Simulation summary

Y2ScGaN4 (Cm); r²SCAN; volume 13 Å³ per atom
In₂Ca₂O₅ (No. 46); GGA-PBE; calculated widest gap near the Fermi level 1.020 eV; calculated gap between filled and empty levels 1.020 eV
CdCl2-type cobalt dichloride, ultrathin sheet, 4 layers; rVV10; mean distance to the nearest neighbour 2.455 Å; height between the outermost atoms 19.78 Å; mean spacing of the layers 5.696 Å
Pt2Co3Ni3 (C2/m); GGA-PBEsol; mean distance from Ni to its 12 nearest neighbours 2.555 Å; mean distance from Co to its 12 nearest neighbours 2.555 Å
molybdenum(IV) sulfide, ultrathin sheet; GGA-PBE; calculated widest gap near the Fermi level 1.569 eV; calculated gap between filled and empty levels 1.569 eV
nickel monoaluminide (No. 166), neutral Ni_Al center, 32-atom cell; GGA-PBE; density of states within about 0.4 eV of the Fermi level 0.571 states/eV per atom
Ni2GeSi (P21/m), (010) surface, 6.8 Å film; GGA-PBE; mean distance to the nearest neighbour 2.284 Å; distance between the film's outermost nuclei 5.302 Å; shortest distance between two atoms 2.250 Å
ordered CdGe₀.₅Si₀.₅O₃ (No. 146); HSE06@PBE; calculated widest gap near the Fermi level 3.728 eV; calculated gap between filled and empty levels 3.728 eV
alpha-germanium; GGA-PBE; density of states within about 0.2 eV of the Fermi level 0.030 states/eV per atom
t-tellurium (0001), 4.0 Å film; GGA-PBE; surface energy 0.4 J/m²
CaPbHfTiO6 (Pm); HSE; calculated band gap 4.3 eV
alpha-quartz beryllium fluoride (0001) (No. 152), 8.7 Å film; HSE06@PBE; electron affinity 2.1 eV